Calculated properties

According to DFT-PBE, Pt3NiSi4 (space group Pm) (remark: doubtful: it includes the strain energy of another functional's geometry) has an energy of formation of -0.6 eV per atom. According to DFT-PBEsol, tetragonal CsTiICl$_{2}$ (space group P4/mmm) has an energy of formation of -1.5 eV per atom. At the rSCAN level, monoclinic SnGe$_{4}$Se$_{2}$Te$_{3}$ (space group Cm) (remark: doubtful: it includes the strain energy of another functional's geometry) shows an energy of formation of -0.1 eV per atom. At the DFT-PBE level, LaSc3Ge4Si4 (space group C222) shows an energy of formation of -0.4 eV per atom. According to DFT-PBEsol, HfGeW2O10 (space group Pmm2) has an energy of formation of -2.2 eV per atom. At the optB88-vdW level, α-germanium(II) selenide (remark: doubtful: it includes the strain energy of another functional's geometry) shows an energy of formation of -0.3 eV per atom. When it is measured, the formation enthalpy is -50.3 kJ/mol, or -0.26066 eV/atom (298.15 K). At the MS2 level, Co4SbAs3S4 (space group R3) (remark: doubtful: it includes the strain energy of another functional's geometry) shows an energy of formation of -0.6 eV per atom. According to r2SCAN+rVV10, an atomically thin sheet of tetragonal MgPbO$_{2}$ (space group P4mm) (1 monolayer) has an energy of formation of -1.9 eV per atom. At the DFT-PBE level, Na3ClI2 (space group P-3m1) shows an energy of formation of -1.5 eV per atom. According to DFT-r2SCAN, monoclinic KH2N (space group P21/m) has an energy of formation of -0.4 eV per atom. In experiments on it, the formation enthalpy is -130 kJ/mol. At the DFT-PBE level, tetragonal Na$_{2}$TaNbO$_{6}$ (space group P4mm) shows an energy of formation of -2.6 eV per atom. According to DFT-PBEsol, trigonal TaMoN$_{2}$ (space group P$\bar{3}$m1) has an energy of formation of -0.9 eV per atom. At the SevenNet-l3i5 (machine-learned potential) level, tetragonal NiZrP$_{2}$ (space group P4/nmm) shows an energy of formation of -1.0 eV per atom. At the optB88-vdW level, YRe2SiC (space group Cmcm) (remark: doubtful: it includes the strain energy of another functional's geometry) shows an energy of formation of -0.5 eV per atom. At the DFT-PBEsol level, orthorhombic CoNiB$_{2}$ (space group Pmn2$_{1}$) shows an energy of formation of -0.4 eV per atom. At the PW91 level, Sc5GaN6 (space group C2/m) (remark: doubtful: it includes the strain energy of another functional's geometry) shows an energy of formation of -1.6 eV per atom. According to MACE-MPA-0 (machine-learned potential), tetragonal W$_{2}$NiCuAl$_{4}$ (space group P4/mmm) has an energy of formation of 0.0 eV per atom. At the DFT-PBE level, tetragonal Pt$_{4}$SiGe$_{3}$ (space group I4mm) shows an energy of formation of -0.4 eV per atom. According to PET-OMat-S (machine-learned potential), tetragonal TiTaC$_{2}$ (space group P4/mmm) has an energy of formation of -0.8 eV per atom. According to DFT-PBE, tetragonal WGeSi (space group I4mm) has an energy of formation of -0.1 eV per atom. According to DFT-PBE, trigonal GaAlNP (space group P3m1) has an energy of formation of -0.5 eV per atom. According to r2SCAN+D3(BJ), rhombohedral indium(II) telluride (InTe) (space group R3m) (remark: doubtful: it includes the strain energy of another functional's geometry) has an energy of formation of -0.4 eV per atom. Experimentally, InTe (I4/mcm) has a formation enthalpy of -17.2 kcal/mol (298 K). According to r2SCAN+rVV10, LaCuSb2 (space group P4/nmm) (remark: doubtful: it includes the strain energy of another functional's geometry) has an energy of formation of -0.8 eV per atom. At the PBE+D3(BJ) level, orthorhombic BiSbS$_{2}$I$_{2}$ (space group Pmc2$_{1}$) shows an energy of formation of -0.6 eV per atom.